H4MnAs3NS6 (R3), +1.5% equibiaxial strain in (0001) / HSE (remark: doubtful) / direction-averaged hole mass m_h (harmonic mean): 2.793 m_0
Sc2Y6CN (P4/mmm), at the lattice parameters of Y6Ga2CN / HSE / N(E) within ~0.2 eV of E_F: 0.827 states/eV per atom
CuAgNiCo (Pmm2) / PBEsol+DMFT / largest paramagnetic-state d-shell local moment at long times: 1.449 μB / largest instantaneous d-shell moment m_inst: 1.790 μB / quasiparticle mass renormalisation: 4.690
Nb2SrO6 (P-31m) / HSE06+BSE / electron–hole binding energy of the lowest direct excitonic state: 1.013 eV / lowest bright exciton energy: 4.438 eV / n_BSE(589 nm): 2.207
ordered Hf1.5Zr3Ti1.5FeSe2 (P31m), P = 3 GPa / GGA-PBEsol / N(E) within ~0.4 eV of E_F: 0.789 states/eV per atom
ordered NaIn0.5Al0.5Se2 (I-4) / HSE / volume: 28.5 Å³/atom
RuZrSi (Pnma) / LAK / N(E) within ~0.4 eV of E_F: 0.393 states/eV per atom
ZnPd2Ba (Pmmn) / SevenNet-l3i5 (machine-learned potential) / bulk modulus: 42 GPa